Simulation summary

cubic SrZrO3 (space group Pm-3m) / LAK (remark: doubtful) / harmonic mean of the directional hole effective masses: 1.307 m_e
InGa₄AlN₆ (space group No. 156), under uniaxial strain of -1% in the [0001] direction / GGA-PBEsol / harmonic mean of the directional hole effective masses: 0.621 m_e / elastic strain energy: 1.249 meV/atom / uniaxial stress (tension positive): -3.257 GPa
ZrSSe (space group P3m1) / rev-vdW-DF2 / harmonic mean of the directional hole effective masses: 0.297 m_e / G_VRH: 24.65 GPa / E_Hill: 59.97 GPa / single-crystal elastic constant C11: 120.9 GPa / single-crystal elastic constant C12: 24.91 GPa
Sr₂HfTiO₆ (space group No. 25) / rSCAN (remark: doubtful) / harmonic mean of the directional hole effective masses: 1.289 m_e
Mg₂CdZn₃Se₆ (space group No. 156), (112̄0) biaxial strain, ε = +1% / GGA-PBEsol / harmonic mean of the directional hole effective masses: 0.377 m_e / elastic strain energy: 1.244 meV/atom / half-trace of the in-plane stress tensor (compression negative): 0.900 GPa
InGaAlP₃ (space group No. 8), (100) biaxial strain, ε = +1.6% / r²SCAN / harmonic mean of the directional hole effective masses: 0.269 m_e / elastic strain energy: 5.820 meV/atom / half-trace of the in-plane stress tensor (compression negative): 2.653 GPa
MgCd₂Zn₃Se₆ (space group No. 157) / PBE+U / harmonic mean of the directional hole effective masses: 0.358 m_e
MgZn₃O₄ (space group No. 156), under uniaxial strain of -2% in the [0001] direction / GGA-PBEsol / harmonic mean of the directional hole effective masses: 0.619 m_e / elastic strain energy: 1.924 meV/atom / uniaxial stress (tension positive): -2.366 GPa
AlB₂N₃ (space group No. 8), external pressure of 4 GPa / mBJ (remark: doubtful) / harmonic mean of the directional hole effective masses: 1.141 m_e
β-Y₂Si₂O₇ (space group No. 12), biaxially strained by +1.6% in the (100) plane, cell otherwise fixed / GGA-PBE / harmonic mean of the directional hole effective masses: 2.886 m_e / elastic strain energy: 5.552 meV/atom / half-trace of the in-plane stress tensor (compression negative): 4.418 GPa
W₂MoO₉ (space group No. 65) / r²SCAN / harmonic mean of the directional hole effective masses: 1.863 m_e
Ga₄SeS₃, nanosheet, -1.6% in-plane uniaxial strain perpendicular to the shortest lattice vector / GGA-PBEsol (remark: doubtful) / harmonic mean of the directional hole effective masses: 2.826 m_e
Pb₂TiSnO₆ (space group No. 123) / TASK / harmonic mean of the directional hole effective masses: 0.546 m_e
HfZrSn₂S₈ (space group No. 12), under uniaxial strain of +1% in the [010] direction / GGA-PBE (remark: doubtful: the gap is so narrow that the bands may be inverted) / harmonic mean of the directional hole effective masses: 0.360 m_e
Ba₃B₂As₄ (space group No. 19) / GGA-PBE / harmonic mean of the directional hole effective masses: 1.337 m_e
ZnSn₂GeO₄ (space group No. 8), external pressure of 2 GPa / SCAN / harmonic mean of the directional hole effective masses: 2.112 m_e
LaScAl₂O₆ (space group No. 155) / AM05 / harmonic mean of the directional hole effective masses: 0.975 m_e
ceria (CeO₂) (space group No. 225), (111) biaxial strain, ε = +2% / GGA-PBEsol (remark: doubtful) / harmonic mean of the directional hole effective masses: 1.390 m_e
Sr₂BiNbO₆ (space group No. 87) / TPSS / harmonic mean of the directional hole effective masses: 0.433 m_e
MoSSe, nanosheet, -0.75% in-plane uniaxial strain perpendicular to the shortest lattice vector / GFN1-xTB (tight binding) / harmonic mean of the directional hole effective masses: 1.486 m_e / elastic strain energy: 0.429 meV/atom / σ2D (uniaxial, tensile positive): -0.589 N/m
Na₂ZnSiO₄ (space group No. 7) / r²SCAN (remark: doubtful) / harmonic mean of the directional hole effective masses: 3.261 m_e
RbNaHI (space group No. 99) / DFT-LDA / harmonic mean of the directional hole effective masses: 1.816 m_e
BaHgGeSe4 (space group Ama2), +5.4% shear strain between [001] and [010] / r²SCAN / harmonic mean of the directional hole effective masses: 0.789 m_e / elastic strain energy: 5.793 meV/atom / τ_shear: 1.113 GPa
Li8HfO6 (space group R-3) / SCAN / harmonic mean of the directional hole effective masses: 1.284 m_e